At the PET-OMat-S (machine-learned potential) level, the (10-10) surface of InScS3 (space group P63/mmc) (14.4 Å film) shows a surface energy of 0.41 J/m².
According to PET-OMat-S (machine-learned potential), the (101̄0) surface plane of Co₂PtSi₆ (space group P3̄m1) (6.6 Å film) has a surface energy of 1.51 J/m².
At the r2SCAN+D3(BJ) level, the (010) surface of MgCdZnO3 (space group Cm) (5.0 Å film) (remark: doubtful: it includes the strain energy of another functional's geometry) shows a surface energy of 1.34 J/m².
According to AM05, the (1 1 0) surface plane of RuNiSi₂ (space group P4/mmm) (8.2 Å film) (remark: doubtful: it includes the strain energy of another functional's geometry) has a surface energy of 1.48 J/m².